First-principles data

compound, space group, method, result
trigonal W₂YCsO₈, "P3̄m1, trigonal", r2SCAN, conduction-band effective mass 1.40 m₀
Zr4MnFe3, P4/mmm, r²SCAN+SOC, anisotropy constant K 0.91 MJ/m³; magnetocrystalline energy 0.20 meV per magnetic atom; magnetic anisotropy field HK 5.2 T; hardness parameter κ 2.41; theoretical maximum energy product 39 kJ/m³; magnetization due to electron spin 0.44 T